DFT-PBEsol run on MgO [Fm-3m], at 10 GPa finished: mean clamped-ion dielectric constant = 3.100, directionally averaged long-wavelength refractive index = 1.761, optical anisotropy Δn (n_e − n_o) = 0.000; vs observed: MgO (Fm-3m) at ambient pressure: electronic permittivity 2.95 (square of refractive index), refractive index 1.736 (visible spectrum)
DFT-PBE run on rhombohedral MgSiN₂ [R3m, rhombohedral], ε_biax = +3% in the (0001) plane, all other strains zero (remark: doubtful) finished: mean clamped-ion dielectric constant = 5.067
DFT-PBE run on TlI [Fm-3m] finished: mean clamped-ion dielectric constant = 5.512; vs observed: TlI (Cmcm): electronic permittivity 7.7 (square of refractive index, labelled sodium D line)
PBE+D3 run on KH [Fm-3m] finished: mean clamped-ion dielectric constant = 2.737, directionally averaged long-wavelength refractive index = 1.654, optical anisotropy Δn (n_e − n_o) = 0.000; vs observed: refractive index 1.453 (at 589 nm, 298 K)
DFT-PBE run on tetragonal InLiTe₂ [P4̄m2, tetragonal] (remark: doubtful) finished: mean clamped-ion dielectric constant = 7.762
DFT-PBE run on cubic ZrNF [F4̄3m, cubic], uniaxially strained by -0.5% along [001] finished: mean clamped-ion dielectric constant = 6.738
DFT-PBEsol run on trigonal B₃AlIn₂N₆ [P31m, trigonal] finished: mean clamped-ion dielectric constant = 6.428, directionally averaged long-wavelength refractive index = 2.535
DFT-PBEsol run on Y2InN3 [P-3m1] finished: mean clamped-ion dielectric constant = 9.269, directionally averaged long-wavelength refractive index = 3.045, optical anisotropy Δn (n_e − n_o) = -0.064